1. RaCoCm2S5 (I4/mcm): r²SCAN electron mass m* in the basal (ab) plane 2.1 m_0, effective mass of electrons along the crystallographic c axis 0.54 m_0